At the HSE06 (relaxed in HSE06) + transition-state theory with r2SCAN prefactors level, oxygen vacancy in amorphous mixed Ga–Zn oxide, metal ratio Ga:Zn = 1:1 (162-atom supercell, sample 3) (remark: a learned potential made the glass; not checked against measurements) shows an Arrhenius Ea of defect diffusivity D, charge +2, 100–400 °C of 1.59 eV and a base-10 logarithm of the diffusivity prefactor D0 in cm²/s in the +2 charge state, 100–400 °C of 0.2.
According to r2SCAN + transition-state theory, an O vacancy in amorphous In-Ga-Zn oxide (In:Ga:Zn = 2:1:2) (161-atom sample no. 1) (remark: a learned potential made the glass; not checked against measurements; corrected for the glass's own relaxation) has an Arrhenius Ea of defect diffusivity D, charge +2, 100–400 °C of 1.17 eV and a base-10 logarithm of the diffusivity prefactor D0 in cm²/s in the +2 charge state, 100–400 °C of -2.6.